Simulation summary

With TPSS, we obtain for tetragonal W2Co3Al (P4/mmm, #123) (on the lattice of Ti2Co3Al) a magnetization M of 0.77 μB/atom.
Calculations on cubic Cs2NpBr6 (Fm-3m, #225) with mTASK (remark: not the ground state) yield a magnetization M of 0.33 μB/atom.
Calculations on tetragonal La2CoPt3Ge4 (P-4m2, #115) (spins alternating (001) planes) with DFT (PBEsol) yield a magnetization M of 0.00 μB/atom.
With rVV10, we obtain for V2ReS3Se3 (Cm) (on the lattice of Mo2ReS3Se3) a magnetization M of 0.09 μB/atom.
With DFT (PBEsol), we obtain for tetragonal FePd5 (P4/mmm, #123) a magnetization M of 0.70 μB/atom.
With r²SCAN-L, we obtain for tetragonal Re4Fe2PtNi3 (P4mm, #99) a magnetization M of 0.46 μB/atom.
Calculations on rhombohedral TlAgMnSnCl6 (R3, #146) with WC yield a magnetization M of 0.50 μB/atom.
Calculations on rhombohedral MnInAsSe (R3m, #160) with r2SCAN meta-GGA (remark: not the ground state) yield a magnetization M of 1.25 μB/atom.
With MS-PBEl, we obtain for BaCeMn2O6 (P4/mmm) a magnetization M of 0.80 μB/atom.
Calculations on FeCo3 (P4/mmm) with PBEsol+SOC yield a magnetization M of 1.94 μB/atom.
With optPBE-vdW, we obtain for tetragonal LaNiO2 (P4/mmm, #123) (+2.4% uniaxial strain along [001]) a magnetization M of 0.04 μB/atom.
With BEEF-vdW, we obtain for murdochite-type Mg6MnO8 (-0.5% uniaxial strain along [001]) a magnetization M of 0.20 μB/atom.
Calculations on ScIr2Co (P4/mmm) with HSE06 hybrid DFT yield a magnetization M of 0.62 μB/atom.
With HSE06 hybrid DFT, we obtain for orthorhombic KNp2Te6 (Immm, #71) (remark: doubtful: the k-points may have missed a band edge, or a crossing of bands) a magnetization M of 0.78 μB/atom.
Calculations on trigonal KCoGaF6 (P312, #149) with BEEF-vdW yield a magnetization M of 0.33 μB/atom.
Calculations on rhombohedral VIn2AlO6 (R3, #146) with PBEsol+SOC yield a magnetization M of 0.20 μB/atom.